DFT results

LAK on r2SCAN geometries run on InGaZnO4 with an amorphous structure, O atom (bonded to 1 In, 1 Ga and 1 Zn; 3.26 Å from the defect) at an O vacancy (charge +2; the missing O was bonded to 1 In and 3 Zn; nearest metals Zn at 2.0 Å, In at 2.2 Å, Zn at 2.4 Å, Zn at 2.7 Å and Zn at 3.3 Å) (remark: such values missed their lab check; a learned potential made the glass; includes a lasting rearrangement of the glass; the sign means little, as η is near 1) finished: ¹⁷O quadrupole coupling constant (C_Q) = -2.86 MHz